Computed values

According to r²SCAN, Co3W [Pm-3m, #221] has a reflectance at a wavelength of 450 nm of 67 %, a reflectance at a wavelength of 550 nm of 68 %, a reflectance at a wavelength of 633 nm of 70 % and a reflectance at a wavelength of 650 nm of 69 %.

According to r²SCAN, Co2NbSc [P4/mmm, #123] has an interband part of Im ε(ω) at a photon energy of 0.5 eV of 31, an interband part of Im ε(ω) at a photon energy of 0.75 eV of 22, an interband part of Im ε(ω) at a photon energy of 1 eV of 15, an interband part of Im ε(ω) at a photon energy of 1.25 eV of 19, an interband part of Im ε(ω) at a photon energy of 1.5 eV of 17 and an interband part of Im ε(ω) at a photon energy of 2 eV of 22.

According to r²SCAN+U+rVV10, CaCl12Mn5 [C2/m, #12] has a m_e* of 2.00 m_e.

According to r²SCAN, ordered MnAs0.25P0.75 [Pmm2, #25] has a Drude plasma frequency of 2.15 eV, a Fermi velocity v_F (rms) of 2.45 ×10⁵ m/s, a product of resistivity and mean free path of 28.1 ×10⁻¹⁶ Ω m², a minimum plasma frequency of 1.92 eV, a max. plasma freq. of 2.41 eV and a resistivity × MFP along the best axis of 23.4 ×10⁻¹⁶ Ω m².

According to r²SCAN+rVV10, As2Na4Sr [R-3m, #166] has an atomic volume of 25.0 A^3/atom.

At the r²SCAN level, AuIr2Nb2 [P4/mbm, #127] shows a lightness in the CIE L*a*b* color space of 78, a CIELAB a* of 0.00, a b* (CIELAB color) of 0.00 and a chroma C* of 1.

At the r²SCAN level, AgGa2Zn5 [I4/mmm, #139] shows a mean Bader charge on silver atoms of -0.34 e, a mean Bader charge on zinc atoms of 0.09 e and a mean Bader charge on gallium atoms of -0.05 e.

At the r²SCAN shifted to the HSE06 gap level, InNa3O6Y2 [C2/m, #12] shows a refractive index extrapolated to infinite wavelength of 1.82, an optical dielectric constant of 3.33, a refractive index at 589 nm of 1.86, an optical birefringence (λ → ∞) of 0.083, a birefringence at 589 nm of 0.090 and an Abbe number of 36.

At the r²SCAN level, Ni2RhZn [Cmmm] shows an atomic volume of 11.9 A^3/atom.

According to r²SCAN, F9Na2PuRb3 [P-3m1, #164] has an electron density-of-states effective mass of 20 m_e, a conduction-band effective DOS at 300 K of 2.2e+21 per cm³, an energy distance to the next-lowest conduction band with the same spin orientation of 0.59 eV, a spin splitting between the conduction band edges of 0.96 eV, a valence band DOS mass of 24 m_e and a hole effective density of states (Nv) at 300 K of 3e+21 per cm³.

According to r²SCAN, Dy2Ti3Si4 [P41212] has a formation energy of -0.86 eV per atom.

At the r²SCAN level, Nb2O5 [P2_12_12_1, #19] shows an electron density-of-states effective mass of 7.2 m_e, a conduction-band effective DOS at 300 K of 4.9e+20 per cm³, a spacing of the two lowest CBs of 0.00 eV, an effective mass of a hole (m*_h) of 4.2 m_e, a valence band DOS mass of 6.2 m_e and a hole effective density of states (Nv) at 300 K of 3.9e+20 per cm³.

At the r²SCAN+rVV10 level, Cs3Sc2USe6 [C2/m] shows an atomic volume of 30.5 A^3/atom.

According to r²SCAN, Mg2SrY [P4/mmm, #123] has a resistivity × MFP, worst axis of 24.0 ×10⁻¹⁶ Ω m².

According to r²SCAN, C2Na2 [I4_1/acd, #142] has a m_e* of 0.76 m_e.

At the r²SCAN level, AlNiRuY2 [Imm2, #44] shows a lightness in the CIE L*a*b* color space of 78, a CIELAB a* of -1, a b* (CIELAB color) of -2 and a chroma C* of 2.

According to r²SCAN+rVV10, MnO6Pd2 [P-31m, #162] has a Mn atomic magnetic moment μ(Mn) of 2.55 Bohr magnetons.

At the HSE level, Fr3KCl4 [Cmmm] shows a calculated VBM–CBM gap of 5.46 eV.

At the r²SCAN level, Zn2Ga9Al [P4/mmm] shows a resistivity × MFP, worst axis of 6.57 ×10⁻¹⁶ Ω m².

At the r²SCAN level, InNi2Si [P6_3/mmc, #194] shows a hyperbolic window width of 0.00 eV and an avg. Im ε_inter for λ from 800 to 2500 nm of 19.

According to r²SCAN+rVV10, AgCuP2Rb4 [C2/m, #12] has a number of electrons in occupied 3p states per P atom of 4.6 and a barycentre of the filled part of the P 3p band referenced to the valence band edge E_v of -1.41 eV.

At the r²SCAN level, F6Li2Sn [P-31m, #162] shows a zz component of the F electric-field-gradient tensor in its principal axis system of 12.2 ×10²¹ V/m² and a F quadrupolar asymmetry parameter η_Q of 0.21.

At the r²SCAN with spin–orbit coupling level, AsPSiZn [Cc, #9] shows a valence-band spin-orbit splitting Δ_SO of 0.17 eV, a SOC-induced valence-band spin splitting of 0.00 meV, a coefficient α of the SOC-induced valence-band spin splitting of 0.20 eV Å and a conduction band spin-splitting energy of 0.00 meV.

At the r²SCAN level, CuSn6Sr2 [Amm2, #38] shows a N(E_F) of 0.36 per eV per atom.